Calculated properties

When Ga6PtNiCo4 in I4/mmm is calculated with DFT (LDA), the density of states within about 0.4 eV of the Fermi energy is 0.472 states/eV per atom. We ran DFT-HSE06 on Au2KP2 in I4/mmm and found that its theoretical bandgap is 0.00 eV. We ran GAM on OsNbP in F-43m (remark: without LO-TO splitting) and found that its ω_max(Γ) is 244 cm⁻¹. When Zr3NiPdCuAl3 in P-6 is calculated with DFT-PBEsol, the V/N is 16.4 Å^3/atom. We ran BLYP on AgLi2SO4F in P-42m and found that its CBM effective mass is 0.50 m₀. When CuCdVO4 in Cmcm is calculated with DFT-r2SCAN, the formation energy from the elements is -1.79 eV/atom. We ran DFT-PBEsol on TaCa2KO5 in Immm and found that its CBM effective mass is 1.16 m₀. When Cd4S2SeTe in R3m (+1.5% [1-100] uniaxial strain, lateral dimensions fixed) is calculated with DFT-r2SCAN, the theoretical bandgap is 0.31 eV. We ran MACE-MPA-0 (machine-learned potential) on SnCsFBr2 in P21/m and found that its V/N is 33.4 Å^3/atom. We ran DFT-HSE06 on CuAg3 in P63/mmc and found that its V/N is 16.4 Å^3/atom. When MoNb5 in Cmmm (uniaxial strain ε = -3.6% along [010]) is calculated with DFT-r2SCAN, the distance from Mo to its farthest first-shell neighbor is 2.893 Å and the mean ε_trans is 1.242 %. When HgZn4SeTe4 in R3m is calculated with Stillinger-Weber (force field), the softest optical mode frequency at q = 0 (negative if unstable) is 30.62 cm⁻¹. We ran r2SCAN+rVV10 on SnPb5S5Te in P3m1 (ε_biax = -1% in the (11-20) plane) (remark: doubtful: the gap is so narrow that the bands may be crossed or inverted) and found that its theoretical lowest direct band-gap energy E_dir is 0.616 eV. When Al2In3P2As3 in R3m is calculated with DFT-PBEsol, the theoretical bandgap is 0.57 eV. When Cd2MnI5Cl in Cm (+3% uniaxial strain along [100]) is calculated with DFT-HSE06, the theoretical bandgap is 3.03 eV. When ZnHgCd2S4 in P-4m2 is calculated with DFT-PBEsol, the formation energy from the elements is -0.54 eV/atom.